Calculated properties

Within r²SCAN, gallium-site cadmium in Ga₂Se₂Te [I4₁md] (site fraction 1/12) is found to have an energy of substitution of 1.04 eV. Within optPBE-vdW, tantalum-site calcium in tantalum arsenide [I4₁md] (site fraction 1/18) is found to have an energy of substitution of 0.67 eV. Within r2SCAN+SOC, phosphorus-site arsenic in La₃Rh₉P₂ [P3̄m1] (site fraction 1/4) (remark: doubtful: it includes the strain energy of another functional's geometry) is found to have an energy of substitution of 1.21 eV. Cd substituting for Bi in ZrPd6Bi [P4/mmm] (1 in 4) was studied in PET-OMat-S (machine-learned potential), where its energy of substitution equals -0.89 eV. Within PBEsol+D3(BJ), selenium-site bromine (site 4 of 4) in aluminum monoselenide [P6₃mc] (site fraction 1/24) (remark: doubtful: it includes the strain energy of another functional's geometry) is found to have an energy of substitution of 0.65 eV. Within SOGGA, silicon-site indium in Mn₂Ni₃Si [P6₃/mmc] (site fraction 1/6) (remark: doubtful: it includes the strain energy of another functional's geometry) is found to have an energy of substitution of 2.59 eV. Within r2SCAN+D3(BJ), yttrium-site hafnium in Y₆MoO₁₂ [R3̄] (site fraction 1/12) is found to have an energy of substitution of -0.10 eV. Within r²SCAN, palladium-site nickel (site 1 of 2) in TiAl3-type Pd₃In (site fraction 1/24) is found to have an energy of substitution of 0.70 eV.